At the r²SCAN on r²SCAN+rVV10 geometries level, a free-standing (010) film of 12 cation layers cut from polar orthorhombic (Pca21) HfO2 (polar axis c, bare) (remark: not checked against measurements) shows a surface formation energy (mean of both faces) of 2.1 J/m2, an E − E(bulk monoclinic P21/c) of 346.3 meV per cation, an energy of the parent bulk crystal relative to the bulk monoclinic (P21/c) phase of 61.7 meV per cation and an abs. face-to-face vacuum-level offset of 0.00 eV.